Simulation summary

Tl2ZrBr6 in C2/m, (110) surface, 11.9 Å film | DFT-LDA (remark: doubtful: the cells may differ in a second way, such as a distortion that only some of them made, so their differences needn't come from the stated change) | surface formation energy: 0.09 J/m^2
As4 Be1 Cd1 Sn2 in I-4, (100) surface plane, 11.6 Å slab | r2SCAN+rVV10 (remark: doubtful: it includes the strain energy of another functional's geometry) | surface formation energy: 0.91 J/m^2
ordered In0.5Al0.5P0.5Sb0.5 in P3m1, (11-20) surface plane, 8.5 Å slab | PET-MAD-S 1.6 (machine-learned potential) | surface formation energy: 0.54 J/m^2
Cu3 Si1 in P63/mmc, (0001) surface plane, 6.1 Å slab | PBEsol+D3(BJ)-ATM | surface formation energy: 2.01 J/m^2
Au1 Rh4 Ti3 in R-3m, (10-10) surface plane, 6.3 Å slab | r²SCAN | surface formation energy: 2.08 J/m^2
B3 W2 in Imm2, (100) surface plane, 12.1 Å slab | r2SCAN+SOC (remark: doubtful: it includes the strain energy of another functional's geometry) | surface formation energy: 3.42 J/m^2
As1 Ir1 Zr1 in P-62m, (10-10) surface plane, 17.0 Å slab | r²SCAN (remark: doubtful: it includes the strain energy of another functional's geometry) | surface formation energy: 1.71 J/m^2
Be2HgZnTe4 in P3m1, (11-20) surface, 6.3 Å film | HISS (remark: doubtful: it includes the strain energy of another functional's geometry) | surface formation energy: 0.21 J/m^2
Ag1 Ba1 Pd1 Sr1 in F-43m, (110) surface plane, 10.8 Å slab | HSE (remark: doubtful: it includes the strain energy of another functional's geometry) | surface formation energy: 0.40 J/m^2
TiVMoCo in P4mm, (110) surface, 10.6 Å film | GGA-PBEsol | surface formation energy: 2.53 J/m^2
Al2 Mg3 Pd4 in P-3m1, (10-11) surface plane, 10.3 Å slab | GGA-PBEsol | surface formation energy: 1.64 J/m^2
B3 Ta1 Ti1 in Cmcm, (001) surface plane, 9.2 Å slab | optB88-vdW (remark: doubtful: it includes the strain energy of another functional's geometry) | surface formation energy: 3.87 J/m^2